1. sapphire (aluminum(III) oxide), vacancy on the O sublattice, charge +1, spin 1/2, about C2 symmetry, nucleus: Al with 5 O at 1.84 to 1.95 Å, with the most spin, mean of 2 alike: r2SCAN on HSE06 geometries (remark: the isotropic part lacks core polarization) isotropic ²⁷Al hyperfine coupling a 145 MHz, axial ²⁷Al hyperfine coupling b (A∥ = a + 2b) 12.7 MHz
2. 2H-aluminium nitride, N-site As, charge +3, spin 1/2, about C1 symmetry, nucleus: Al with 3 N at 1.82 to 1.85 Å and 1 As at 2.51 Å, 2.51 Å from the atom with the most spin: r2SCAN on HSE06 geometries (remark: the isotropic part lacks core polarization) isotropic ²⁷Al hyperfine coupling a 1.06 MHz, axial ²⁷Al hyperfine coupling b (A∥ = a + 2b) 6.00 MHz